{"formula": "Mg1 Nb1 O3", "sg": "R-3, rhombohedral", "xc": "r2SCAN", "density [g/cm^3]": 4.96, "energy relative to the most stable decomposition products [meV per atom]": 100, "crystal binding energy relative to isolated atoms [eV atom⁻¹]": 6.15}
{"formula": "Al10 Li5 N20 Nb3 V2", "sg": "P21, monoclinic", "xc": "r2SCAN", "density [g/cm^3]": 3.63, "energy relative to the most stable decomposition products [meV per atom]": 36, "crystal binding energy relative to isolated atoms [eV atom⁻¹]": 5.53}
{"formula": "Rb2MgBr4", "sg": "I4/mmm", "xc": "r²SCAN+rVV10", "density [g/cm^3]": 3.66, "energy relative to the most stable decomposition products [meV per atom]": 8, "crystal binding energy relative to isolated atoms [eV atom⁻¹]": 3.21}
{"formula": "Ni3Ge", "sg": "Pmmn", "xc": "r2SCAN", "density [g/cm^3]": 9.36, "energy relative to the most stable decomposition products [meV per atom]": 38, "crystal binding energy relative to isolated atoms [eV atom⁻¹]": 4.67, "DOS at EF [per eV per atom]": 0.57}
{"formula": "Mn2PtO6", "sg": "P21212", "xc": "r²SCAN+U", "density [g/cm^3]": 7.59, "energy relative to the most stable decomposition products [meV per atom]": 8}
{"formula": "KMo3Se3", "sg": "P63/m", "xc": "r2SCAN", "density [g/cm^3]": 5.70, "energy relative to the most stable decomposition products [meV per atom]": -113, "crystal binding energy relative to isolated atoms [eV atom⁻¹]": 4.46}
{"formula": "As1 In1 Se3", "sg": "Pnma, orthorhombic", "xc": "r²SCAN+rVV10", "density [g/cm^3]": 5.42, "energy relative to the most stable decomposition products [meV per atom]": 29, "crystal binding energy relative to isolated atoms [eV atom⁻¹]": 3.14}
{"formula": "Ag9 Au6 K1 Rb2", "sg": "P6/mmm, hexagonal", "xc": "r2SCAN", "density [g/cm^3]": 9.82, "energy relative to the most stable decomposition products [meV per atom]": 48, "crystal binding energy relative to isolated atoms [eV atom⁻¹]": 2.83, "DOS at EF [per eV per atom]": 0.22}